DFT results

crystal, space group, functional, result
trigonal Cs1 Sb1 Sc2 Te2 (01-13), P-3m1, DFT-r2SCAN, specific surface energy 0.3 J/m²
ZnCN2, R-3m, DFT-HSE06, net magnetization 0.0 μB per atom
triclinic Mo1 O6 W1, P1, DFT-r2SCAN, net magnetization 0.0 μB per atom
triclinic F2 O4 Sb1 Ta1, P-1, DFT-r2SCAN, formation energy from the elements -2.5 eV atom⁻¹
trigonal In7 Na1 Sb7, P3m1, r²SCAN+rVV10, density ρ 5.47 g cm⁻³; energy above the lowest-energy combination of other phases 12 meV atom⁻¹; cohesive energy (E_coh) 2.84 eV atom⁻¹; total density of states (TDOS) at EF 0.02 per eV per atom
tetragonal La1 Pb7, P4/mmm, DFT-r2SCAN, incompressibility 48 GPa
tetragonal La4 Pd2 Te8 Th1, I-4, G₀W₀@r²SCAN (with r²SCAN's spin-orbit coupling added), "theoretical min. direct gap (G0W0, incl. SOC) 1.50 eV; theoretical direct QP gap minus fundamental QP gap (G_0W_0, SOC included) 0.03 eV"
tetragonal Au1 O1 Rb1, I4/mmm, DFT-r2SCAN, theoretical smallest direct gap 1.87 eV
gamma-germanium nitride, -, DFT-r2SCAN, ion-clamped dielectric constant (r²SCAN) 6.36
orthorhombic Hf6 N9 Ti2, Immm, DFT-r2SCAN, V/N 12 Å³ per atom
rhombohedral Li2 Pb2 Se2 Te1, R-3m, r²SCAN+rVV10, density ρ 6.52 g cm⁻³; energy above the lowest-energy combination of other phases 35 meV atom⁻¹; cohesive energy (E_coh) 3.38 eV atom⁻¹
hexagonal Ba3 Bi2 N2 Sr3, P6_3/mmc, r²SCAN+rVV10, shear modulus 32 GPa; E 75 GPa